Calculated properties

Q: What does PET-OMat-S (machine-learned potential) give for monoclinic Pb₆Se₅ (space group #12)?
A: The θD from elastic constants is 141.1 K.

Q: What does r2SCAN+D3(BJ) give for orthorhombic AuF₂ (space group #64) (under uniaxial strain of +1% in the [001] direction)?
A: The cell volume per atom is 15.2 Å3/atom.

Q: What does hybrid DFT (HSE06) give for tetragonal Fe₆GaGe (space group #123) (remark: doubtful: it relaxed to a cell whose proportions differ from the given one's by over 8%)?
A: The net spin moment is 2.23 μB per atom.

Q: What does DFT-PBEsol give for tetragonal RhCu₂Ga (space group #123) (under uniaxial strain of +1% in the [110] direction)?
A: The calculated band gap Eg is 0.00 eV.